1. SrICl (Pnma), gap: HSE06, wavelength: 589, thickness: 500: r2SCAN+rVV10 theoretical Kane energy E_P of the lowest direct interband transition 0.00 eV
2. K₂ZnTe₂ (Ibam), gap: G0W0, wavelength: 589, thickness: 500: r2SCAN+rVV10 theoretical Kane energy E_P of the lowest direct interband transition 0.08 eV
3. Li2B2Se5 (Cmcm), gap: HSE06, wavelength: 589, thickness: 500: DFT (r2SCAN) theoretical Kane energy E_P of the lowest direct interband transition 0.03 eV
4. Ni₂GeO₄ (Fd3̄m), gap: HSE06, wavelength: 589, thickness: 500: r2SCAN+U theoretical Kane energy E_P of the lowest direct interband transition 0.00 eV